cyclo[CCHCHCHCHCH]* + * → cyclo[CCCHCHCHCH]* + H* over Mo(321) by harmonic transition-state theory on optB88-vdW//rev-vdW-DF2 (remark: the same calculation in rev-vdW-DF2 missed its lab check on barriers) → log10 of the forward rate constant in s⁻¹ (200 °C) 8.7, log10 of the forward rate constant in s⁻¹ (300 °C) 9.5, log10 of the forward rate constant in s⁻¹ (400 °C) 10.1, log10 of the backward rate constant in s⁻¹ (300 °C, per site at unit coverages) 3.1